- Zr4As4F7 in C2/m, no spin: r²SCAN+rVV10 theoretical density 5.62 g/cm3, atomization energy per atom 5.53 eV atom⁻¹, electronic density of states at the Fermi level N(E_F) 0.068 per eV per atom